First-principles data

Calculations on N diffusion into the Si-terminated ZrSi₂(021) surface (axes c < a < b, 1.6 N atoms/nm², from its most stable site up to 2.58 Å deep to that 2.58 to 5.16 Å deep) with rev-vdW-DF2 (remark: not checked against measurements; a host atom moved far off its site; not the effective barrier, as the route passes a lower minimum that would trap the atom) yield an energy of the saddle point relative to the starting site (without zero-point energy) of 1.55 eV. With rev-vdW-DF2, we obtain for outward migration of O at the δ-Ni₂Si(100) surface with Ni termination (axes b < a < c, 1.9 O atoms/nm², from its most stable site 2.15 to 4.3 Å deep to that up to 2.15 Å deep) (remark: not checked against measurements; a lower route may have been missed; not the effective barrier, as the route passes a lower minimum that would trap the atom) an energy of the saddle point relative to the starting site (without zero-point energy) of 1.12 eV. With r²SCAN+rVV10 on rescaled rev-vdW-DF2 geometries, we obtain for outward Si diffusion at Al₃Ti(110) (Al-terminated) (1.4 Si atoms/nm², from its most stable site up to 2.15 Å deep to that on the surface) (remark: not checked against measurements; metastable, as a structure with a displaced host atom lies over 1 eV lower; the saddle leads to a state with a displaced host atom; not the effective barrier, as the route passes a lower minimum that would trap the atom) an energy of the saddle point relative to the starting site (without zero-point energy) of 0.21 eV. With r²SCAN+rVV10 on rescaled rev-vdW-DF2 geometries, we obtain for O migration toward the interior of rhodium at its stepped (211) surface (1.4 O atoms/nm², from its most stable site up to 2.15 Å deep to that 2.15 to 4.3 Å deep) (remark: not checked against measurements; the slab may have a lower magnetic state; not the effective barrier, as the route passes a lower minimum that would trap the atom) an energy of the saddle point relative to the starting site (without zero-point energy) of 2.25 eV.